At the r²SCAN level, a (001)-oriented Ti3VC3 surface (Cmcm) (8.6 Å slab) shows a surface energy γ of 1.79 J/m2.

At the HSE level, a (100)-oriented CoNi3Cu2 surface (Pmn21) (4.9 Å slab) shows a theoretical band gap Eg of 0.00 eV.

At the HSE level, a (110)-oriented Hf2ZrTaSi2 surface (Fmm2) (4.5 Å slab) (remark: doubtful: it includes the strain energy of another functional's geometry) shows a surface energy γ of 2.28 J/m2.

At the GGA-PBEsol level, Ti3Co4Ni2Al3 (P4mm) shows an electronic DOS in a window of about ±0.4 eV centered on the Fermi energy of 0.873 states/eV per atom and a spin polarisation near the Fermi level of 0.60 %.

According to HSE, ordered In0.25Al0.25Ga0.5As0.5Sb0.5 (Cm) has a theoretical band gap Eg of 0.84 eV.

According to GGA-PBEsol, the (10-11) surface of Fe8Al3 (R-3m) (6.9 Å film) has an electronic DOS in a window of about ±0.2 eV centered on the Fermi energy of 0.875 states/eV per atom, a spin polarisation near the Fermi level of -36.71 % and a maximum spin magnetic moment on a single atom of 2.615 μ_B.

At the r2SCAN+SOC level, a neutral carbon vacancy (site 3 of 4) in ordered Hf2.5Zr0.5C2N (P3m1) (48-atom supercell) shows an electronic DOS in a window of about ±0.4 eV centered on the Fermi energy of 0.201 states/eV per atom.

According to GGA-PBEsol, a neutral zirconium vacancy in Sr2ScZrO6 (P21/c) (supercell size: 40 atoms, reference: pure elements) has an E_f of 17.17 eV.

At the HSE level, a (110)-oriented BeH2 surface (I-42d) (13.9 Å slab) shows a theoretical min. direct gap of 5.565 eV.

At the HSE level, Fe5Ge3 (P63/mcm) (remark: doubtful: the cell isn't fully relaxed) shows an electronic DOS in a window of about ±0.4 eV centered on the Fermi energy of 0.425 states/eV per atom, a spin polarisation near the Fermi level of -40.75 % and a maximum spin magnetic moment on a single atom of 3.223 μ_B. Experimentally, Fe5Ge3 (B8_2, P63/mmc) has an ordered moment of 1.3 μB (for Fe, 0 K, 2a site).

According to GGA-PBEsol, Co2Ni3Cu2Al7 (Amm2) has a unit-cell edge length a of 2.854 Å, a lattice constant b of 4.075 Å, a cell parameter along the c axis of 28.65 Å, a mass per unit volume of 6.080 g cm⁻³, an avg. NN distance rNN of 2.464 Å and a mean bond length at the Co site for 8-fold coordination of 2.467 Å.

At the GGA-PBEsol level, a (001)-oriented V2NiSi2 surface (C2/m) (15.2 Å slab) shows an E_vac − EF of 4.33 eV.